Computed values

Q: What does PBEsol give for FrKBrCl (P2/m) (remark: doubtful)?
A: The hole mass (harmonic mean over directions) is 1.389 m_e.

Q: What does r2SCAN give for GaAlB2N4 (Cm)?
A: The hole mass (harmonic mean over directions) is 0.808 m_e.

Task: estimate the HISS+SOC result for Ba₂ZnO₂Cl₂ (C2/m) (remark: doubtful).
Answer: hole mass (harmonic mean over directions) 2.902 m_e

Task: estimate the EV93 result for Ca₂SiSe₄ (Ama2).
Answer: hole mass (harmonic mean over directions) 1.136 m_e

Q: What does MVS give for KSrSb (P4/nmm) (remark: doubtful)?
A: The hole mass (harmonic mean over directions) is 1.188 m_e.

Q: What does PBEsol give for BaSWO6 (P3)?
A: The hole mass (harmonic mean over directions) is 5.173 m_e, the shear modulus (Hill average) is 10.86 GPa, the Young's modulus (Hill average) is 30.26 GPa, the elastic constant C11 is 65.36 GPa and the elastic constant C12 is 53.27 GPa.

Task: estimate the LDA result for Ga5P2AsSb2 (I-4m2).
Answer: hole mass (harmonic mean over directions) 0.083 m_e

Task: estimate the MS1 result for CaSb₂TiO₆ (R3).
Answer: hole mass (harmonic mean over directions) 3.813 m_e

Task: estimate the mTASK result for BaSe₃ (Cmcm).
Answer: hole mass (harmonic mean over directions) 0.884 m_e

Q: What does PBEsol give for Cd6ZnS2Se5 (R3m)?
A: The hole mass (harmonic mean over directions) is 0.194 m_e, the shear modulus (Hill average) is 17.13 GPa, the Young's modulus (Hill average) is 46.61 GPa, the elastic constant C11 is 82.52 GPa and the elastic constant C12 is 43.00 GPa.

Task: estimate the r2SCAN result for ScPS₂ (Cm).
Answer: hole mass (harmonic mean over directions) 0.950 m_e, shear modulus (Hill average) 13.80 GPa, Young's modulus (Hill average) 34.52 GPa, Poisson's ratio (Hill average) 0.251 and longitudinal speed of sound in a polycrystal 4.138 km/s

Task: estimate the BEEF-vdW result for Mg₂CdZnTe₄ (Cm).
Answer: hole mass (harmonic mean over directions) 0.390 m_e, shear modulus (Hill average) 13.47 GPa, Young's modulus (Hill average) 35.72 GPa, highest zone-centre vibration of the computed cell 257.0 cm⁻¹, energy of mixing from Cd3ZnTe4 and Mg3ZnTe4 in the Cm structure 1.666 meV/atom and Poisson's ratio (Hill average) 0.326

Q: What does PBEsol give for Cu₂S₃ (Fdd2) (remark: doubtful)?
A: The hole mass (harmonic mean over directions) is 0.697 m_e.

Task: estimate the PBEsol result for MgZn5Te6 (Pmm2).
Answer: hole mass (harmonic mean over directions) 0.212 m_e, shear modulus (Hill average) 21.02 GPa, Young's modulus (Hill average) 54.96 GPa, Poisson's ratio (Hill average) 0.307 and longitudinal speed of sound in a polycrystal 3.749 km/s

Task: estimate the r2SCAN result for Zr₃Pd₄Bi₂As₂ (I4̄2m).
Answer: hole mass (harmonic mean over directions) 0.828 m_e, highest zone-centre vibration of the computed cell 226.7 cm⁻¹ and energy of mixing from Zr3Pd4As4 and Zr3Pd4Bi4 in the I-42m structure 41.20 meV/atom

Q: What does r2SCAN give for ScAl₅N₆ (P3m1)?
A: The hole mass (harmonic mean over directions) is 1.441 m_e.

Q: What does PBEsol give for Sr2Au2AsPO8 (Amm2)?
A: The hole mass (harmonic mean over directions) is 1.133 m_e and the highest zone-centre vibration of the computed cell is 990.6 cm⁻¹.

Task: estimate the PBEsol result for B₂NP (P4̄m2) (remark: doubtful: the gap is so narrow that the bands may be inverted).
Answer: hole mass (harmonic mean over directions) 0.243 m_e

Task: estimate the PBEsol result for CaNb₂O₆ (C2/m) (remark: doubtful).
Answer: hole mass (harmonic mean over directions) 1.392 m_e

Task: estimate the AM05 result for RbKNaTiOF5 (Imm2).
Answer: hole mass (harmonic mean over directions) 4.149 m_e

Task: estimate the r2SCAN+rVV10 result for SbCrF6 (R-3).
Answer: hole mass (harmonic mean over directions) 3.058 m_e and largest spin moment on one atom 2.551 μB

Task: estimate the TASK result for Cu₂CdSiSe₄ (I4̄2m).
Answer: hole mass (harmonic mean over directions) 0.459 m_e

Task: estimate the r2SCAN+SOC result for Rb₂GeF₂Cl₄ (C2/m) (remark: doubtful).
Answer: hole mass (harmonic mean over directions) 1.605 m_e

Q: What does r2SCAN give for Ga₄AlP₄Sb (Imm2)?
A: The hole mass (harmonic mean over directions) is 0.309 m_e.

Q: What does PBEsol give for K₂ScInO₄ (P2/m) (remark: doubtful)?
A: The hole mass (harmonic mean over directions) is 1.262 m_e.

Q: What does r2SCAN give for NaLiSrSiO₄ (I4̄)?
A: The hole mass (harmonic mean over directions) is 5.450 m_e, the highest zone-centre vibration of the computed cell is 876.4 cm⁻¹ and the energy of mixing from Li2SrSiO4 and Na2SrSiO4 in the I-42m structure is -14.32 meV/atom.

Task: estimate the r2SCAN result for Ga₄SnAs₂Se (I4̄2m).
Answer: hole mass (harmonic mean over directions) 0.141 m_e

Q: What does AM05 give for RbLi₂F₃ (Immm) (remark: doubtful: it relaxed to a cell whose proportions differ from the given one's by over 8%)?
A: The hole mass (harmonic mean over directions) is 2.181 m_e, the shear modulus (Hill average) is 15.92 GPa, the Young's modulus (Hill average) is 42.54 GPa and the Poisson's ratio (Hill average) is 0.336.

Task: estimate the r2SCAN result for CaCdSi2N4 (I-4).
Answer: hole mass (harmonic mean over directions) 1.249 m_e

Task: estimate the PBEsol result for TlCdRhF₆ (P312) (remark: doubtful: two programs disagree under PBEsol).
Answer: hole mass (harmonic mean over directions) 3.369 m_e

Q: What does MN15-L give for GaAlBN3 (Imm2)?
A: The hole mass (harmonic mean over directions) is 0.626 m_e.

Task: estimate the r2SCAN result for Pb₃S₂Se (Cmcm).
Answer: hole mass (harmonic mean over directions) 0.146 m_e